Computed values

According to HSE06-D3(BJ)//r2SCAN+rVV10, the etch reaction SnF4(s) + 3 C2H6(g) → SnF(C2H5)3(g) + 3 HF(g) of SnF₄(s) (space group I4/mmm) (remark: only r2SCAN+rVV10 has a lab check's verdict) has an overall reaction energy per atom removed of 3.54 eV.
At the r2SCAN+rVV10 level, the reaction Ba* + 2 F* + 2 HNMe2(g) → Ba vacancy + Ba(NMe2)2(g) + 2 HF(g) at a top Ba atom (originally bonded to 7 F) on BaF2(111) (1.48 nm² cell) (remark: this method missed its lab check on which materials etch) shows an overall reaction energy per atom removed of 9.40 eV.